DFT results

According to DFT-PBEsol, Mo substituting for Fe in LiFeP in P4/nmm (1 in 8) has a mean density of states in a window of roughly ±0.4 eV centred on EF of 0.581 states/eV per atom, an electron spin polarization in an energy window around EF of -13.03 %, a net μ_spin per cell of 1.988 μ_B and a maximum spin magnetic moment on a single atom of 0.436 μ_B.
At the WC level, a neutral Cu-on-P antisite in CaCuP in P63/mmc (24-site supercell) shows a mean density of states in a window of roughly ±0.4 eV centred on EF of 0.241 states/eV per atom.
At the DFT-PBE level, PdCoNi5AgIn4 in Pmm2 shows a mean density of states in a window of roughly ±0.4 eV centred on EF of 0.848 states/eV per atom, an electron spin polarization in an energy window around EF of -16.28 % and a maximum spin magnetic moment on a single atom of 0.925 μ_B.
At the optB86b-vdW level, MoVS2Se2 in P3m1 shows a mean density of states in a window of roughly ±0.4 eV centred on EF of 0.296 states/eV per atom, an electron spin polarization in an energy window around EF of -19.87 % and a maximum spin magnetic moment on a single atom of 0.774 μ_B.
At the PBE+D3(BJ) level, an In-on-Sn substitution (next to 3 Au and 3 Cu) in Au3CuSn4 in P-3m1 (1 out of 16) shows a mean density of states in a window of roughly ±0.4 eV centred on EF of 0.329 states/eV per atom.
At the DFT-r2SCAN level, an Ag-on-Li substitution (site 1 of 2) in Li6CuAl in P-6m2 (dopant: Ag, 5.56%) shows a mean density of states in a window of roughly ±0.4 eV centred on EF of 0.343 states/eV per atom.
At the DFT-PBEsol level, a Pd-on-Ni substitution in Heusler MnNi2Sb in Fm-3m (1 out of 16) shows a mean density of states in a window of roughly ±0.4 eV centred on EF of 0.569 states/eV per atom, an electron spin polarization in an energy window around EF of -12.37 %, a net μ_spin per cell of 31.03 μ_B and a maximum spin magnetic moment on a single atom of 3.518 μ_B.
According to DFT-PBEsol, a neutral Mo-on-Ta antisite in TaMoS3Se in P3m1 (24-atom cell) has a mean density of states in a window of roughly ±0.4 eV centred on EF of 0.301 states/eV per atom.
At the DFT-PBEsol level, Nb substituting for Mo in MoSiC2 in P-4m2 (1 in 8) shows a mean density of states in a window of roughly ±0.4 eV centred on EF of 0.626 states/eV per atom.
According to DFT-PBE, Al substituting for Si in Ni2Si in Pnma (25% Al) has a mean density of states in a window of roughly ±0.4 eV centred on EF of 0.439 states/eV per atom.
At the DFT (LDA) level, a N-on-S substitution (next to 2 Nb and 1 Ti) in TiNbS4 in Cmmm (1 out of 16) shows a mean density of states in a window of roughly ±0.4 eV centred on EF of 0.394 states/eV per atom.
According to DFT-r2SCAN, TaNbN2 in Pmm2 has a mean density of states in a window of roughly ±0.4 eV centred on EF of 0.067 states/eV per atom.